Calculated properties

- NiF2(110) facet, reaction Ni(HCOO)2* → Ni vacancy + Ni(HCOO)2(g) at a top Ni atom (originally bonded to 5 F), 1.20 nm² surface cell: r2SCAN+rVV10 (remark: not checked against measurements; another spin state is close in energy) energy required for desorption of the etch product 6.01 eV
- F-terminated m-ZrO2(-111) (18.0 F nm⁻²), reaction Zr(CH3COO)3* + F* → Zr vacancy + ZrF(CH3COO)3(g) at a top Zr atom (originally bonded to 6 F; already out on the surface, 6.4 Å from its lattice site), with surface reconstruction, 1.33 nm² surface cell: r2SCAN+rVV10 (remark: not checked against measurements; includes a rearrangement of the surface; the surface has many rebuilt forms, and lower ones may exist; the surface is metastable, as it has a lower form) energy required for desorption of the etch product 4.32 eV